## Ti$_{4}$SnN$_{2}$O [#38]
PBEsol results
cell volume per atom: 11.8 Å³ per atom

## PbHf$_{3}$O$_{7}$ [#11]
r²SCAN50 results
calculated band gap: 6.99 eV